Simulation summary

With r2SCAN, we obtain for orthorhombic Sc12Co2IrInSi2 (Immm, orthorhombic) a formation enthalpy of -0.5 eV/atom.
With r2SCAN, we obtain for tetragonal BeGeN2 (I-42d, tetragonal) a G-modulus of 155 GPa and a Young modulus of 373 GPa.